DFT results

According to r²SCAN+U, Fe4O7 (space group C2/c, no. 15) has a volume of 10.2 Å³/atom.